{"compound": "Ba2SrAl2As4", "space_group": "C2/m", "method": "r²SCAN", "mean distance from the Sr site to its 10 nearest neighbours [Å]": 3.323}